Computed values

diamond-cubic Ge [Fd-3m], vacancy of Ge next to interstitial F, at the measured lattice, charge -1, spin 1, about Cs symmetry, nucleus: Ge with 4 Ge at 2.45 to 2.48 Å, 6.68 Å from the atom with the most spin, mean of 2 alike / DD-PBE0 on HSE06 geometries (remark: the ground state is unsure; probably depends on the cell's size; the isotropic part lacks core polarization) / isotropic ⁷³Ge hyperfine constant -7.02 MHz / ⁷³Ge dipolar hyperfine constant T (A∥ = a_iso + 2T) -0.48 MHz
α-quartz GeO2, Al–Al defect pair (Al_Ge–Al_Ge), charge -1, spin 1/2, about C1 symmetry, nucleus: Ge with 4 O at 1.71 to 1.76 Å, 3.97 Å from the atom with the most spin / r²SCAN on HSE06 geometries (remark: the isotropic part lacks core polarization) / isotropic ⁷³Ge hyperfine constant 2.49 MHz / ⁷³Ge dipolar hyperfine constant T (A∥ = a_iso + 2T) -0.08 MHz